crystal  space group  case  method  remark  result
TiPt6Sn  #123  -  TM  -  DOS within ~0.2 eV of E_F 0.330 states/eV per atom
MgTaAu6  #123  -  r2SCAN+SOC  -  DOS within ~0.2 eV of E_F 0.563 states/eV per atom
AgCu3  Pmmn  -  SCAN  -  DOS within ~0.2 eV of E_F 0.288 states/eV per atom
LuBiO2  #166  uniaxial strain ∥ [0001]: -0.75%  rMS-RPBEl  -  DOS within ~0.2 eV of E_F 0.123 states/eV per atom
Ge2Si5C  #156  -  PBEsol  -  DOS within ~0.2 eV of E_F 0.125 states/eV per atom
Nb6MoPd  #65  pressurized to 12 GPa  LDA  -  DOS within ~0.2 eV of E_F 0.782 states/eV per atom
GdMn2Si2  I4/mmm  +0.8% biaxial strain in the (001) plane  PBEsol+SOC  -  DOS within ~0.2 eV of E_F 0.545 states/eV per atom; largest local magnetic moment (spin contribution) 6.724 μB; max. abs. orbital moment on a single atom 0.028 μB
Ti2SnO  #194  -  AM05  -  DOS within ~0.2 eV of E_F 0.621 states/eV per atom
Ca2FePbO6  I4/m  on the lattice of Sr2FePbO6  r2SCAN-L  -  DOS within ~0.2 eV of E_F 0.207 states/eV per atom; spin polarisation near the Fermi level -15.30 %; largest local magnetic moment (spin contribution) 2.516 μB
MoCo5Al2  #166  -  r2SCAN  doubtful  DOS within ~0.2 eV of E_F 0.551 states/eV per atom; spin polarisation near the Fermi level -12.00 %; largest local magnetic moment (spin contribution) 2.155 μB
Ti2WGe2  P4/mbm  -  r2SCAN  -  DOS within ~0.2 eV of E_F 0.350 states/eV per atom
CrFe2Ni5  I4/mmm  -3% biaxial strain in the (001) plane, other dimensions held  r2SCAN  doubtful: it relaxed to a cell whose proportions differ from the given one's by over 8%  DOS within ~0.2 eV of E_F 0.890 states/eV per atom; spin polarisation near the Fermi level -14.63 %; largest local magnetic moment (spin contribution) 2.986 μB; E_strain 24.30 meV/atom; mean in-plane stress σ_∥ (positive = tensile) -9.498 GPa
TiMo2Mn  #216  -  vdW-DF-C09  -  DOS within ~0.2 eV of E_F 0.700 states/eV per atom; mean Fermi velocity ⟨v_F⟩ 4.173 10⁵ m/s
Co2Ag2GaSb  #187  -  r2SCAN  -  DOS within ~0.2 eV of E_F 0.750 states/eV per atom
PbCd4S3Se2  #107  -  LDA  -  DOS within ~0.2 eV of E_F 0.134 states/eV per atom
HfSnSe2Te2  #8  at the lattice parameters of HfTiSe2Te2  r2SCAN+rVV10  -  DOS within ~0.2 eV of E_F 0.208 states/eV per atom
C15 ScNi2  -  -  PBEsol  -  DOS within ~0.2 eV of E_F 0.715 states/eV per atom
Pd4Co5  #139  -  PBEsol  -  DOS within ~0.2 eV of E_F 0.937 states/eV per atom; spin polarisation near the Fermi level -70.53 %; largest local magnetic moment (spin contribution) 1.845 μB
hcp copper  -  -  WC  -  DOS within ~0.2 eV of E_F 0.323 states/eV per atom; mean Fermi velocity ⟨v_F⟩ 10.00 10⁵ m/s
β1-Cu3Al  -  +0.75% biaxial strain parallel to (110)  PBEsol  -  DOS within ~0.2 eV of E_F 0.267 states/eV per atom; mean Fermi velocity ⟨v_F⟩ 11.78 10⁵ m/s; E_strain 1.121 meV/atom; mean in-plane stress σ_∥ (positive = tensile) 2.237 GPa
Ir4BSi  #12  -  PBEsol  -  DOS within ~0.2 eV of E_F 0.609 states/eV per atom
TiTaCo4Ir2  Pmm2  -  r2SCAN  doubtful  DOS within ~0.2 eV of E_F 0.668 states/eV per atom; spin polarisation near the Fermi level -70.45 %; largest local magnetic moment (spin contribution) 1.727 μB; orbital magnetic moment μ_L of the most magnetic species 0.049 μB
FeAuSb4  #10  -3% biaxial strain parallel to (001)  WC  -  DOS within ~0.2 eV of E_F 0.461 states/eV per atom; E_strain 24.92 meV/atom; mean in-plane stress σ_∥ (positive = tensile) -6.167 GPa
NiRuF6  #149  uniaxial strain ∥ [1-100]: -1%  PBEsol  -  DOS within ~0.2 eV of E_F 0.606 states/eV per atom; spin polarisation near the Fermi level -99.88 %; largest local magnetic moment (spin contribution) 1.689 μB; E_strain -0.008 meV/atom; axial stress under uniaxial loading (tensile positive) -0.868 GPa